Computed values

| Crystal | System | Theory | Remark | Lower bound for the TS imaginary mode (magnitude) [1/cm] |
|---|---|---|---|---|
| hydroxylated low-quartz SiO₂(0001) with 9.7 geminal Si-OH per nm² | etch step (*O)2SiF(OH) + HF(g) + H2O(g) → (*O)SiF2(OH) + *OH + H2O(g) (HF breaking the Si-O back bond, with H2O as the proton's relay), 1.44 nm² cell | r2SCAN+rVV10 | the saddle covers only a later part of the step | 90 |